DFT results

r2SCAN meta-GGA gives the 14 O atoms (those within 4 Å of the defect) at an O vacancy holding one H (charge -1; as H on metal; the missing O was bonded to 1 In and 3 Ga; nearest metals In at 1.5 Å, Ga at 1.7 Å, Ga at 2.1 Å, Ga at 2.7 Å and Ga at 3.0 Å) in a-InGaO (In:Ga = 1:1) (remark: not checked against measurements; a learned potential made the glass; metals trap two of the electrons, and in HSE06 such forms are almost never as stable as charge +1; includes a lasting rearrangement of the glass; without the cell's charged background, about 0.2 eV higher per unit of positive charge) a mean initial-state ΔEB(O 1s) relative to the same atoms with no defect of -0.14 eV.
r2SCAN meta-GGA gives the 13 non-hydroxyl O atoms (those within 4 Å of the defect) at interstitial H (charge -1; as a hydroxyl; nearest metals In at 2.2 Å, In at 2.5 Å, Zn at 2.5 Å, In at 2.9 Å and Zn at 3.2 Å) in a-InZnO (In:Zn = 2:1) (remark: not checked against measurements; a learned potential made the glass; it may ionize in a larger cell; metals trap two of the electrons, and in HSE06 such forms are almost never as stable as charge +1; without the cell's charged background, about 0.2 eV higher per unit of positive charge) a mean initial-state ΔEB(O 1s) relative to the same atoms with no defect of 0.02 eV.
r2SCAN meta-GGA predicts that the 10 O atoms (those within 4 Å of the defect) at an O vacancy (charge +2; the missing O was bonded to 2 In and 2 Zn; nearest metals In at 2.3 Å, In at 2.5 Å, Zn at 2.5 Å, Zn at 2.7 Å and Zn at 2.8 Å) in amorphous mixed oxide of indium, gallium and zinc in the atomic proportions 5:1:3 (remark: not checked against measurements; a learned potential made the glass; includes a lasting rearrangement of the glass; without the cell's charged background, about 0.2 eV higher per unit of positive charge) has a mean initial-state ΔEB(O 1s) relative to the same atoms with no defect of 0.32 eV.
r2SCAN meta-GGA gives the 12 non-hydroxyl O atoms (those within 4 Å of the defect) at interstitial H (charge +1; as a hydroxyl; nearest metals Zn at 2.4 Å, Ga at 2.4 Å, Ga at 2.5 Å, Zn at 2.6 Å and Ga at 2.7 Å) in a-GaZnO (Ga:Zn = 2:1) (remark: not checked against measurements; a learned potential made the glass; without the cell's charged background, about 0.2 eV higher per unit of positive charge) a mean initial-state ΔEB(O 1s) relative to the same atoms with no defect of 0.13 eV.
r2SCAN meta-GGA gives the 13 O atoms (those within 4 Å of the defect) at an O vacancy holding one H (charge +1; as H on metal; the missing O was bonded to 1 In and 2 Zn; nearest metals Zn at 1.9 Å, Zn at 1.9 Å, In at 2.8 Å, Ga at 3.2 Å and Ga at 3.4 Å) in amorphous mixed oxide of indium, gallium and zinc in the atomic proportions 1:1:2 (remark: not checked against measurements; a learned potential made the glass; without the cell's charged background, about 0.2 eV higher per unit of positive charge) a mean initial-state ΔEB(O 1s) relative to the same atoms with no defect of 0.05 eV.
r2SCAN meta-GGA predicts that the 11 O atoms (those within 4 Å of the defect) at interstitial H (charge -1; as H on metal; nearest metals Ga at 1.6 Å, Zn at 2.7 Å, Ga at 3.1 Å, Ga at 3.2 Å and Zn at 3.3 Å) in amorphous mixed oxide of indium, gallium and zinc in the atomic proportions 1:4:1 (remark: not checked against measurements; a learned potential made the glass; usually not the lowest form at this charge; without the cell's charged background, about 0.2 eV higher per unit of positive charge) has a mean initial-state ΔEB(O 1s) relative to the same atoms with no defect of -0.20 eV.
r2SCAN meta-GGA gives the 13 O atoms (those within 4 Å of the defect) at an O vacancy (charge +2; the missing O was bonded to 1 In, 1 Ga and 2 Zn; nearest metals Zn at 1.9 Å, Zn at 2.2 Å, Ga at 2.4 Å, In at 2.6 Å and Zn at 3.1 Å) in amorphous mixed oxide of indium, gallium and zinc in the atomic proportions 5:1:6 (remark: not checked against measurements; a learned potential made the glass; without the cell's charged background, about 0.2 eV higher per unit of positive charge) a mean initial-state ΔEB(O 1s) relative to the same atoms with no defect of 0.03 eV.
r2SCAN meta-GGA predicts that the 14 non-hydroxyl O atoms (those within 4 Å of the defect) at interstitial H (charge +1; as a hydroxyl; nearest metals In at 2.3 Å, In at 2.6 Å, In at 2.7 Å, In at 2.7 Å and Ga at 3.0 Å) in a-InGaO (In:Ga = 2:1) (remark: not checked against measurements; a learned potential made the glass; without the cell's charged background, about 0.2 eV higher per unit of positive charge) has a mean initial-state ΔEB(O 1s) relative to the same atoms with no defect of 0.07 eV.